According to GGA-PBEsol, In2LaRbI6 [#146] has a bulk modulus B_0 of 11 GPa.